Simulation summary

trimethyl(pyrrolidino)silane adsorbed on Si(100)-(2×1), with one OH and one H on each dimer, and every OH on the same side of the row, coverage 0.85 per nm², intact | rev-vdW-DF2//r2SCAN+rVV10 (remark: not checked against measurements) | Ead (negative values indicate attraction to the surface) -0.88 eV
aqueous cleavage of the Si-O bond of Si(OH)2-O in the ring Si(OH)2O(SiH2O)4 (a cluster model of SiO2) by water, 3 further explicit waters, in pure water, associative path | ωB97M-V/SMD//B3LYP-D4 (remark: this method missed its lab check; the change with temperature is unreliable) | Gibbs free energy of activation ΔG‡ at 80 °C for the greatest climb from the reactants or any previously reached minimum 91.3 kJ/mol | per-bond log10 TST rate (rate in s⁻¹) in water alone at T = 80 °C -0.6 | Gibbs free energy of activation ΔG‡ at 160 °C for the greatest climb from the reactants or any previously reached minimum 107.4 kJ/mol | per-bond log10 TST rate (rate in s⁻¹) in water alone at T = 160 °C 0.0